Simulation summary

At the DFT-r2SCAN level, the Ca$_{2}$In$_{3}$(100) surface (Fdd2) (5.4 Å thick film) shows a DOS within ~0.2 eV of E$_{F}$ of 0.559 states/eV per atom.
According to DFT-r2SCAN, the Nb$_{3}$WMo$_{2}$(010) surface (Cm) (4.8 Å thick film) has a DOS within ~0.2 eV of E$_{F}$ of 0.901 states/eV per atom.
According to DFT (LDA), the (101) surface of NiAlNO (P4/nmm) (9.4 Å film) has a DOS within ~0.2 eV of E$_{F}$ of 0.282 states/eV per atom.
At the DFT-HSE06 level, the (100) surface of MgLa2Y (I-4m2) (12.3 Å film) shows a DOS within ~0.2 eV of E$_{F}$ of 1.074 states/eV per atom.
At the r2SCAN+rVV10 level, RuPtNi$_{2}$Al$_{2}$ (P4mm) shows a DOS within ~0.2 eV of E$_{F}$ of 0.825 states/eV per atom.
At the DFT-PBEsol level, RuRh$_{2}$Co (R$\bar{3}$m) shows a DOS within ~0.2 eV of E$_{F}$ of 1.198 states/eV per atom, an average electron speed at the Fermi level of 4.346 10⁵ m/s, a spin polarisation in the vicinity of the Fermi level of -12.87 %, an arithmetic mean of the Voigt and Reuss shear moduli of 168.2 GPa, a Young's modulus E in the Hill approximation of 421.1 GPa and a c$_{11}$ of 552.2 GPa.
According to DFT (LDA), PtNi$_{3}$ (R$\bar{3}$m) has a DOS within ~0.2 eV of E$_{F}$ of 1.711 states/eV per atom, an average electron speed at the Fermi level of 2.570 10⁵ m/s, a spin polarisation in the vicinity of the Fermi level of -76.95 % and a highest spin magnetic moment among all atomic sites of 0.690 μB.
At the DFT-PBEsol level, a (10-10) film of La6GaSn2 (about 7 Å thick (on the ordered crystal's own axes), with Ce for the outermost La) shows a DOS within ~0.2 eV of E$_{F}$ of 2.826 states/eV per atom, a spin polarisation in the vicinity of the Fermi level of 58.24 % and a highest spin magnetic moment among all atomic sites of 1.033 μB.
At the MS-B86bl level, the (001) surface of TaAl6 (I4/mmm) (14.3 Å film) shows a DOS within ~0.2 eV of E$_{F}$ of 0.577 states/eV per atom.
At the v2-sregTM level, the (110) surface of La2InGa (Fm-3m) (16.2 Å film) shows a DOS within ~0.2 eV of E$_{F}$ of 0.717 states/eV per atom.
At the DFT-PBEsol level, the (0001) surface of TaNi3 (P63/mmc) (8.5 Å film) shows a DOS within ~0.2 eV of E$_{F}$ of 0.665 states/eV per atom.
At the GAM level, the (010) surface of Y6P5As (C2/m) (6.0 Å film) shows a DOS within ~0.2 eV of E$_{F}$ of 0.405 states/eV per atom.
According to DFT-r2SCAN, the YSc$_{8}$(110) surface (I4/mmm) (6.9 Å thick film) has a DOS within ~0.2 eV of E$_{F}$ of 2.413 states/eV per atom.
At the DFT-PBEsol level, a (110)-oriented film of TiRuRhZn (~8 Å thick, outermost Rh replaced by Pd) (remark: doubtful) shows a DOS within ~0.2 eV of E$_{F}$ of 0.589 states/eV per atom.
According to DFT-r2SCAN, the Nb$_{4}$VSn$_{2}$(10$\bar{1}$1) surface (R$\bar{3}$m) (8.0 Å thick film) has a DOS within ~0.2 eV of E$_{F}$ of 0.631 states/eV per atom, a spin polarisation in the vicinity of the Fermi level of -6.60 % and a highest spin magnetic moment among all atomic sites of 2.081 μB.
At the DFT-r2SCAN level, Ta$_{8}$Pd (I4/mmm) shows a DOS within ~0.2 eV of E$_{F}$ of 0.702 states/eV per atom.